DFT results

## 4H-SiC/Ga0.8Si0.2O1.6 interface
dielectric-dependent PBE0 results
remark: a learned potential made the glass
calculated gate dielectric bandgap: 5.642 eV

## ZrRh3 (100) on Bi2MoO6 (110)
r2SCAN+rVV10 results
remark: this method failed a lab check: work of separation
work of separation per unit area: 1.96 J/m²

## interface between CuPd (110) and Li2O (111) (antifluorite structure)
r2SCAN+rVV10 results
interface distance d_int: 2.37 angstrom

## SiO2/Si(111):Na_i, abrupt interface, areal density 1.95 × 10¹⁴ cm⁻²
HSE results
remark: energies inside the insulator are largely the cost of charging the slab; a lone dopant may differ; an idealized interface; this method failed its lab check
E_rel of an interstitial in bulk Si vs. the main interface site: 2.38 eV
substitutional site energy on the O site at the interface, relative to the main interface site: 0.05 eV
energy of an interstitial at the interface relative to the main interface site: 0.00 eV

## Xe (111)/Ta2O5 (100) heterostructure
r2SCAN+rVV10 with HSE06 band edges results
valence-band offset (film minus the substrate): 0.84 eV
conduction-band offset (film minus the substrate): 3.12 eV

## FeSe2 (010) on SiO2 (100) [P4_12_12]
r2SCAN+rVV10 results
shortest interatomic distance across the interface: 1.96 angstrom

## trigonal GeO2 (10-10) on Ag (111)
r2SCAN+rVV10 results
remark: this method missed its lab check
total (electronic + ionic) dielectric constant of the film's bulk phase along the interface normal: 6.02
optical permittivity ε_opt of the film material (bulk crystal, along the film normal): 2.99

## Pm-3m MgAu(100) on Ia-3d Y3Al5O12(100)
r2SCAN+rVV10 with HSE06 band edges results
remark: this method failed a lab check: a barrier's change between two metals on one substrate
E_c − E_F at the interface: 0.98 eV
E_F − E_v at the interface: 5.26 eV

## film of Mo5Si3 (110) on LaNbO4 (110)
r2SCAN+rVV10 with HSE06 band edges results
remark: this method failed a lab check: a barrier's change between two metals on one substrate
E_c − E_F at the interface: 1.28 eV
E_F − E_v at the interface: 3.98 eV

## Si3Ge (110) [diamond structure (100)]/BiI3 (0001) heterostructure
r2SCAN+rVV10 with HSE06 band edges results
valence-band offset (film minus the substrate): 1.56 eV

## R-3m GeSb2Te4(0001) on P63/mmc Al5C3N(0001)
r2SCAN+rVV10 with HSE06 band edges results
valence-band offset (film minus the substrate): 0.52 eV

## Re on Ga2AsSb(001)
r²SCAN results
interfacial energy: 1.40 J/m²

## film of TaNi2 (001) on Ag2ZnSiS4 (010)
r2SCAN+rVV10 with HSE06 band edges results
remark: this method failed a lab check: a barrier's change between two metals on one substrate
E_c − E_F at the interface: 1.32 eV
E_F − E_v at the interface: 1.67 eV

## P212121 Ag2SiO3(011) on P3121 Te(10-10)
r2SCAN+rVV10 with HSE06 band edges results
valence-band offset (film minus the substrate): -0.85 eV
conduction-band offset (film minus the substrate): 0.76 eV

## 3C-SiC/Sr0.7Ti0.3O1.3 interface
r2SCAN with hybrid band edges results
remark: a learned potential made the glass; this method failed its lab check
conduction-band offset ΔE_c (insulator relative to the semiconductor): 2.856 eV
valence-band offset ΔE_v (hole barrier): 0.379 eV

## Ru2Si on In2AsP(001)
r2SCAN with HSE06 band edges results
remark: this method failed a lab check: a barrier's change between two contacts on one III–V crystal; this method failed a lab check: a barrier's change between two nitrides or other such compounds on Si or Ge
E_c − E_F at the interface: 0.03 eV
E_F − E_v at the interface: 0.72 eV